Task: estimate the SCAN result for In4AlP2N3 (space group Imm2) (remark: doubtful: it includes the strain energy of another functional's geometry).
Answer: enthalpy of mixing ΔH_mix from the Imm2 end members In₄AlP₅ and In₄AlN₅ 161.1 meV per atom